Computed values

Crystal  Space group  Method  Remark  Top optical phonon [cm-1]
CoGa  P213  HSE06  doubtful: the run may have ended in a false, metastable or unconverged electronic or spin state; without LO-TO splitting  386
ZrPd2Ga  P63/mmc  PBEsol  without LO-TO splitting  220